Simulation summary

compound  system  theory  remark  result
Sn diffusion along the coincidence interface of Mo(001) with TiN(001)  matched at 8:9 surface cells, rotated by 45°, TiN strained by -0.7% and -0.7%  RPBE  the same calculation in r2SCAN missed its lab check; an idealized interface  activation energy including any defect formation (along [010]) 2.74 eV; activation energy including any defect formation (along [-100]) 2.74 eV; activation energy in the easiest direction minus the bulk's -0.98 eV; activation energy in the easiest direction minus the bulk's, plus the segregation energy -2.19 eV
migration of C atoms along the symmetric Σ7 [-111] tilt grain boundary on the (321) plane in fcc Cu  -  DFT-PBEsol  the same calculation in r2SCAN missed its lab check  activation energy including any defect formation (along [-111]) 0.87 eV; activation energy including any defect formation (along [1-45]) 0.87 eV; activation energy in the easiest direction minus the bulk's -0.33 eV; activation energy in the easiest direction minus the bulk's, plus the segregation energy -1.07 eV
Mo diffusion along the coincidence interface of Ru(0001) with Ta-terminated WC-type TaN(0001)  matched at 16:13 surface cells, rotated by 13.9°, TaN strained by 2.2% and 2.2%  RPBE  the same calculation in r2SCAN missed its lab check; an idealized interface; metastable, as the host can rebuild around the defect  activation energy including any defect formation (along [2-1-10]) 3.92 eV; activation energy including any defect formation (along [01-10]) 3.92 eV; activation energy in the easiest direction minus the bulk's -0.97 eV; activation energy in the easiest direction minus the bulk's, plus the segregation energy -1.08 eV
Ag diffusion along the Σ7 (321)[-111] symmetric tilt grain boundary in fcc Rh  -  DFT-r2SCAN  this method missed its lab check  activation energy including any defect formation (along [-111]) 1.75 eV; activation energy including any defect formation (along [1-45]) 2.05 eV; activation energy in the easiest direction minus the bulk's -1.70 eV; activation energy in the easiest direction minus the bulk's, plus the segregation energy -2.00 eV
Au diffusion along the coincidence interface of Rh(111) with Al-terminated α-Al2O3(0001)  matched at 3:1 surface cells, rotated by 30°, Al2O3 strained by -2.2% and -2.2%  DFT-PBEsol  the same calculation in r2SCAN missed its lab check; an idealized interface; the cell's two interfaces act on each other across the thin layer  activation energy including any defect formation (along [-101]) 2.73 eV; activation energy including any defect formation (along [1-21]) 2.73 eV; activation energy in the easiest direction minus the bulk's -1.08 eV; activation energy in the easiest direction minus the bulk's, plus the segregation energy -1.32 eV
Hf diffusion along the Σ7 (21-30)[0001] symmetric tilt grain boundary in hcp Ru  -  RPBE  the same calculation in r2SCAN missed its lab check; may depend on the cell's width  activation energy including any defect formation (along [0001]) 3.61 eV; activation energy in the easiest direction minus the bulk's -0.90 eV; activation energy in the easiest direction minus the bulk's, plus the segregation energy -2.76 eV
Ru diffusion along the Σ3 (111)[1-10] symmetric tilt grain boundary in fcc Ir  -  RPBE  the same calculation in r2SCAN missed its lab check  activation energy including any defect formation (along [1-10]) 3.54 eV; activation energy including any defect formation (along [11-2]) 3.54 eV
Mg diffusion along the Σ5 (310)[001] symmetric tilt grain boundary in bcc Mo  -  DFT-r2SCAN  this method missed its lab check; may depend on the cell's width  activation energy including any defect formation (along [001]) 2.99 eV; activation energy including any defect formation (along [1-30]) 2.99 eV; activation energy in the easiest direction minus the bulk's -1.33 eV; activation energy in the easiest direction minus the bulk's, plus the segregation energy -1.56 eV
sulfur interfacial diffusion at the coincidence-lattice interface of Ir(111) against N-terminated WC-type TaN(0001)  matched at 16:13 surface cells, rotated by 13.9°, TaN strained by 2.7% and 2.7%  DFT-r2SCAN  this method missed its lab check; an idealized interface  activation energy including any defect formation (along [-101]) 1.70 eV; activation energy including any defect formation (along [1-21]) 1.70 eV; activation energy in the easiest direction minus the bulk's -1.02 eV; activation energy in the easiest direction minus the bulk's, plus the segregation energy -3.51 eV
Cu self-diffusion along the coincidence interface of Cu(111) with Ti-terminated TiN(111)  matched at 4:3 surface cells, rotated by 30°, TiN strained by -2.4% and -2.4%  DFT-r2SCAN  this method missed its lab check; an idealized interface  activation energy including any defect formation (along [-101]) 1.44 eV; activation energy including any defect formation (along [1-21]) 1.44 eV; activation energy in the easiest direction minus the bulk's -0.52 eV
F diffusion along the Σ11 (332)[1-10] symmetric tilt grain boundary in bcc W  -  DFT-PBEsol  the same calculation in r2SCAN missed its lab check  activation energy including any defect formation (along [1-10]) 2.56 eV; activation energy including any defect formation (along [11-3]) 0.96 eV; activation energy in the easiest direction minus the bulk's -0.08 eV; activation energy in the easiest direction minus the bulk's, plus the segregation energy -2.97 eV